First-principles data

Crystal & Space group & Case & Method & Result & experiment \\
\hline
Cu4SeTe3 & P-6m2 & As substituting for Te (site 1 of 2), 1 in 12 & DFT (PBEsol) & DOS within ~0.4 eV of E_F 0.473 states/eV per atom & - \\
(110)-oriented B3 aluminium antimonide surface & - & thickness t = 17.6 Å & hybrid DFT (HSE06) & electron affinity 3.96 eV & electron affinity 3.6 eV (single crystal, (110) face, 300 K) \\
GeSi2 & C2/m & neutral H interstitial, 36-atom simulation cell & DFT (PBE) & largest displacement of a host atom 0.438 Å & - \\
CdCl2-type CoCl2 & R-3m & - & HSE03 & net spin moment 1.00 μB/atom & - \\